First-principles data

Formula; Space group; Theory; Mean linear thermal expansivity at 300 K calculated with a machine-learned force field (MLFF) [ppm/°C]; Mean Grüneisen constant at 300 K using a machine-learned force field; MLIP-predicted coefficient of thermal expansion α_a at 300 K [ppm/°C]; b-axis CTE at 300 K (ML potential) [ppm/°C]; Coefficient of linear thermal expansion parallel to c at 300 K (machine learning force field) [ppm/°C]
AgLaC2O6; R3; PET-MAD, quasi-harmonic to first order (on a structure that the potential relaxed and DFT didn't); 24.9; 1.45; 6.5; 6.5; 61.9